First-principles data

With DFT (r2SCAN), we obtain for Ge2TiV (space group Pmm2) (+3% biaxial strain parallel to (100), zero out-of-plane strain) a mean nearest-neighbour (NN) spacing of 2.706 angstrom, a minimum first-shell distance around V of 2.695 angstrom and a largest V–ligand distance in the first coordination shell of 3.000 angstrom.